First-principles data

Q: What does ωB97X-D3(BJ) give for the gas-phase reaction Hf(N(CH3)2)4 + SiH(NH2)3 → HfH(N(CH3)2)3 + Si(NH2)3(N(CH3)2) (second reactant: a molecular model of a hydride on nitride; surface modeled: silicon nitride)?
A: The length of the newly formed Hf–H bond in the first product is 1.90 Å, the Mayer bond order of the new Hf-H bond in the first product is 0.98, the q_Hf (Hirshfeld, product 1) is 0.61 e, the distance between the newly bonded Si and N atoms in the second product is 1.72 Å, the BO_Mayer(Si–N) of the new bond in product 2 is 1.11 and the Si Hirshfeld charge (product 2) is 0.47 e.

Task: estimate the ωB97X-D3(BJ) result for the gas-phase reaction HfCpCl3 + SiH(NH2)3 → HfHCl3 + Si(NH2)3(cyclo[CHCHCHCHCH]) (second reactant: a molecular model of a hydride on nitride; surface modeled: silicon nitride).
Answer: length of the newly formed Hf–H bond in the first product 1.83 Å, Mayer bond order of the new Hf-H bond in the first product 0.98, q_Hf (Hirshfeld, product 1) 0.66 e, distance between the newly bonded Si and C atoms in the second product 1.91 Å, BO_Mayer(Si–C) of the new bond in product 2 0.92 and Si Hirshfeld charge (product 2) 0.45 e

Task: estimate the ωB97X-D3(BJ) result for the gas-phase ligand exchange Hf(CH3O)4 + AlH3 → HfH(CH3O)3 + AlH2(CH3O).
Answer: length of the newly formed Hf–H bond in the first product 1.87 Å, Mayer bond order of the new Hf-H bond in the first product 0.95, q_Hf (Hirshfeld, product 1) 0.79 e, distance between the newly bonded Al and O atoms in the second product 1.69 Å, BO_Mayer(Al–O) of the new bond in product 2 1.17 and Al Hirshfeld charge (product 2) 0.56 e

Task: estimate the ωB97X-D3(BJ) result for gaseous HfH(NMe2)2⁻ (singlet, anion of: bis(dimethylamido)hydridohafnium).
Answer: distance from central Hf to ligand H 1.926 Å, distance from central Hf to ligand N 2.065 Å, smallest H–Hf–N bond angle 109 degrees, maximum bond angle θ(H-Hf-N) 136 degrees and N–Hf–N angle 107 degrees

Q: What does ωB97X-D3(BJ) give for gas-phase ligand exchange between HfI₄ and Si₂H₆ to form HfHI₃ and SiH₃SiH₂I?
A: The length of the newly formed Hf–H bond in the first product is 1.82 Å, the Mayer bond order of the new Hf-H bond in the first product is 0.99, the q_Hf (Hirshfeld, product 1) is 0.46 e, the distance between the newly bonded Si and I atoms in the second product is 2.43 Å, the BO_Mayer(Si–I) of the new bond in product 2 is 1.12 and the Hirshfeld charge q(Si) at the reaction site of product 2 is 0.19 e.

Q: What does ωB97X-D3(BJ) give for gaseous HfH (name: hafnium monohydride)?
A: The Hf–H separation is 1.844 Å.